Simulation summary

Calculations on monoclinic GaIn$_3$Se$_3$S [Cm] (pressure: 6 GPa) with PET-MAD-S 1.6+D3(BJ) (machine-learned potential) (remark: without LO-TO splitting) yield a highest zone-center phonon frequency of 321 cm-1.
With HSE, we obtain for tetragonal cadmium thioaluminate [P-42m] (same cell size and shape as MgAl$_2$S$_4$) a lowest optical phonon at the zone centre (negative if imaginary) of 86.07 cm⁻¹.
Calculations on orthorhombic Ga$_2$In$_2$AsSb$_3$ [Pmm2] (biaxially strained by +1% in the (100) plane) with rev-vdW-DF2 yield a volume of 32.0 Å³/atom.
With GGA-PBEsol, we obtain for rhombohedral PbZrSr$_2$O$_6$ [R3] a computed band gap of 2.47 eV.